Simulation summary

HSE06-D3(BJ)//r²SCAN+rVV10 with a ωB97M-V cluster correction predicts that the etch step (*O)SiF2(CH3) + HCl(g) → *OH + SiClF2(CH3)(g) (HCl breaking the last Si-O back bond) on low-cristobalite SiO2(101) carrying 4.9 single silanol (≡Si–OH) sites per nm² (supercell cross-section 1.63 nm²) (remark: r2SCAN+rVV10 missed its lab check on barriers) has an activation energy E_a with respect to the adsorbed reactant state of 1.28 eV, a ΔE‡ measured from the separated reactants of 0.93 eV, a ΔE‡_rev (adsorbed products → TS) of 0.75 eV and a ΔE_overall (maximum of later-state minus earlier-state energy, incl. desorption) of 1.28 eV.